## Sn on Nb's site in amorphous NbN, mean over sites
RPBE on r2SCAN geometries results
remark: not checked against measurements; a learned potential made the glass
substitutional energy with respect to bulk tin and bulk niobium: 3.53 eV

## Pt on one N site 0.8 Å below the N-terminated ε-TaN(10-11) surface, Pt displaced from the lattice site after relaxation
RPBE on rescaled rev-vdW-DF2 geometries results
remark: the same calculation in rev-vdW-DF2 missed its lab check on pure metals
substitution energy of Pt for N, Pt from solid Pt, N returned to gaseous NH<sub>3</sub> minus 3/2 H<sub>2</sub>: 0.44 eV
segregation energy relative to the equivalent site 4.8 Å below the surface (negative if this site is favored): -5.59 eV

## Pd in place of one Rh atom 0.5 Å below the Si-terminated MnP-type RhSi(011) surface, axes b < a < c
r2SCAN+rVV10 on rescaled rev-vdW-DF2 geometries results
remark: the same calculation in rev-vdW-DF2 missed its lab check on pure metals
formation energy of substitutional Pd on the Rh site (referenced to the elemental solids): 0.25 eV
segregation energy relative to the equivalent site 3.3 Å below the surface (negative if this site is favored): -0.21 eV

## Si in place of one Ti atom 3.1 Å below the Si/Ti-terminated TiSi(210) surface, axes b < c < a, Si relaxes off the site
rev-vdW-DF2 results
remark: this method missed its lab check on pure metals; a host atom moved far off its site
formation energy of substitutional Si on the Ti site (referenced to the elemental solids): 3.19 eV
segregation energy relative to the equivalent site 5.1 Å below the surface (negative if this site is favored): -0.69 eV

## Zr in place of one Mo atom 1.2 Å below the Si-terminated hexagonal MoSi2(10-11) surface
RPBE on rescaled rev-vdW-DF2 geometries results
remark: the same calculation in rev-vdW-DF2 missed its lab check on pure metals
formation energy of substitutional Zr on the Mo site (referenced to the elemental solids): -0.37 eV
segregation energy relative to the equivalent site 4.6 Å below the surface (negative if this site is favored): -0.62 eV

## Sc in place of one Ir atom 4.6 Å below the stepped Ir(211) surface
rev-vdW-DF2 results
remark: this method missed its lab check on pure metals
formation energy of substitutional Sc on the Ir site (referenced to the elemental solids): -1.98 eV

## single Hf_Si substitution 5.1 Å below the Si-terminated (021) surface of C49-TiSi<sub>2</sub>, lattice constants in the order a < c < b
BEEF-vdW on rescaled rev-vdW-DF2 geometries results
remark: the same calculation in rev-vdW-DF2 missed its lab check on pure metals; the real surface would probably be partly covered by its own adatoms
formation energy of substitutional Hf on the Si site (referenced to the elemental solids): 1.92 eV

## Pd in place of one Si atom 1.9 Å below the Si-terminated TaSi2(10-12) surface
r2SCAN+rVV10 on rescaled rev-vdW-DF2 geometries results
remark: the same calculation in rev-vdW-DF2 missed its lab check on pure metals
formation energy of substitutional Pd on the Si site (referenced to the elemental solids): 1.21 eV
segregation energy relative to the equivalent site 4.2 Å below the surface (negative if this site is favored): -0.16 eV

## Sn in place of one Ti atom 2.2 Å below the Ti(0001) surface
RPBE on rescaled rev-vdW-DF2 geometries results
remark: the same calculation in rev-vdW-DF2 missed its lab check on pure metals; magnetic, but relaxed without spin
substitution energy referenced to solid α-Sn and solid Ti: -0.56 eV

## substitutional Pt on one Al site 5.7 Å below the Al-terminated NiAl(100) surface
RPBE on rescaled rev-vdW-DF2 geometries results
remark: the same calculation in rev-vdW-DF2 missed its lab check on pure metals; the clean slab may be magnetic
formation energy of substitutional Pt on the Al site (referenced to the elemental solids): 0.64 eV

## Rh in place of one Mo atom 3.0 Å below the Mo(100) surface
BEEF-vdW on rescaled rev-vdW-DF2 geometries results
remark: the same calculation in rev-vdW-DF2 missed its lab check on pure metals
formation energy of substitutional Rh on the Mo site (referenced to the elemental solids): 0.59 eV
segregation energy relative to the equivalent site 4.6 Å below the surface (negative if this site is favored): 0.23 eV

## Ir in place of one Co atom 4.0 Å below the ferromagnetic Co(0001) surface
rev-vdW-DF2 results
remark: this method missed its lab check on pure metals
reaction energy for substituting Ir for Co, consuming solid Ir and forming ferromagnetic solid Co: 0.20 eV

## one Zr atom filling a single Si vacancy in the uppermost plane of the Ni/Si-terminated NiSi (111) facet, c > a > b cell setting
r2SCAN+rVV10 on rescaled rev-vdW-DF2 geometries results
remark: the same calculation in rev-vdW-DF2 missed its lab check on pure metals
formation energy of substitutional Zr on the Si site (referenced to the elemental solids): -0.35 eV
segregation energy relative to the equivalent site 4.9 Å below the surface (negative if this site is favored): -1.02 eV

## K_Ni in a-Ni<sub>50</sub>Ta<sub>50</sub>, sample mean, one value per site
PBEsol on r2SCAN geometries results
remark: not checked against measurements; a learned potential made the glass; only 2 sites gave a value
substitutional energy with respect to bulk potassium and bulk nickel: 6.19 eV

## Sc substituting for one Ru atom at a depth of 0.2 Å in Ru/Si-terminated RuSi(110) (CsCl structure)
r2SCAN+rVV10 on rescaled rev-vdW-DF2 geometries results
remark: the same calculation in rev-vdW-DF2 missed its lab check on pure metals
formation energy of substitutional Sc on the Ru site (referenced to the elemental solids): -0.86 eV
segregation energy relative to the equivalent site 4.2 Å below the surface (negative if this site is favored): -2.53 eV

## B_Ru in a-Ru<sub>46</sub>W<sub>28</sub>N<sub>26</sub>, sample mean, one value per site
PBEsol on r2SCAN geometries results
remark: not checked against measurements; a learned potential made the glass; only 2 sites gave a value
substitutional energy with respect to bulk boron and bulk ruthenium: 0.01 eV

## Sn_Ru in a-Ru<sub>72</sub>B<sub>28</sub>, sample mean, one value per site
DFT-r2SCAN results
remark: not checked against measurements; a learned potential made the glass
substitutional energy with respect to bulk tin and bulk ruthenium: 0.40 eV

## Hf substituting for one Ti atom 4.2 Å below the (100) surface of TiN
RPBE on rescaled rev-vdW-DF2 geometries results
remark: the same calculation in rev-vdW-DF2 missed its lab check on pure metals
formation energy of substitutional Hf on the Ti site (referenced to the elemental solids): 0.19 eV

## Nb_Ir in IrSi(011) (Si-terminated, site depth 0.6 Å), c > a > b cell setting
BEEF-vdW on rescaled rev-vdW-DF2 geometries results
remark: the same calculation in rev-vdW-DF2 missed its lab check on pure metals
formation energy of substitutional Nb on the Ir site (referenced to the elemental solids): 1.17 eV
segregation energy relative to the equivalent site 3.5 Å below the surface (negative if this site is favored): 0.37 eV

## one Ga atom filling a monovacancy 0.3 Å beneath the Ru(10-11) surface
r2SCAN+rVV10 on rescaled rev-vdW-DF2 geometries results
remark: the same calculation in rev-vdW-DF2 missed its lab check on pure metals
E<sub>form</sub>(Ga_Ru) with respect to GaH<sub>3</sub>(g) − 3/2 H<sub>2</sub>(g) and solid Ru: -3.05 eV
segregation energy relative to the equivalent site 4.4 Å below the surface (negative if this site is favored): -1.37 eV

## S in place of one Si atom 5.3 Å below the Si-terminated ZrSi2(021) surface, axes c < a < b
r2SCAN+rVV10 on rescaled rev-vdW-DF2 geometries results
remark: the same calculation in rev-vdW-DF2 missed its lab check on pure metals
reaction energy for substituting S for Si, consuming H<sub>2</sub>S(g) and releasing H<sub>2</sub>(g) and Si(s): -0.02 eV

## Pt_W in a-Ta<sub>40</sub>W<sub>35</sub>Si<sub>25</sub>, sample mean, one value per site
RPBE on r2SCAN geometries results
remark: not checked against measurements; a learned potential made the glass; only 2 sites gave a value
substitutional energy with respect to bulk platinum and bulk tungsten: -1.12 eV

## S in place of one Si atom 5.4 Å below the Sc-terminated ScSi(010) surface, axes c < a < b
RPBE on rescaled rev-vdW-DF2 geometries results
remark: the same calculation in rev-vdW-DF2 missed its lab check on pure metals; run without spin, though it may be magnetic
reaction energy for substituting S for Si, consuming H<sub>2</sub>S(g) and releasing H<sub>2</sub>(g) and Si(s): 0.05 eV

## H in place of one Co atom in the top plane of the Co/Si-terminated CoSi2(110) surface, H sits at the side of the vacancy, whose formation is included
RPBE on rescaled rev-vdW-DF2 geometries results
remark: the same calculation in rev-vdW-DF2 missed its lab check on pure metals
defect formation energy of substitutional H at Co site, referenced to gaseous ½ H<sub>2</sub> and ferromagnetic elemental Co: 1.24 eV
segregation energy relative to the equivalent site 3.8 Å below the surface (negative if this site is favored): -1.25 eV